First-principles data

compound & space group & method & calculated least direct gap [eV] \\
\hline
Ce$_3$Ga$_3$Ge$_2$O$_{10}$S$_3$ & P$\bar{6}$2c, hexagonal & r2SCAN+D4 & 0.79 \\